At the RPBE level, Mn_Si at the Σ9 (221)[1-10] STGB in fluorite-type CoSi2 (with 0.79 solute atoms per square nanometre) (remark: not checked against measurements) shows a most-stable-site segregation energy, bulk CoSi2 same-site reference, negative when bound of -0.92 eV.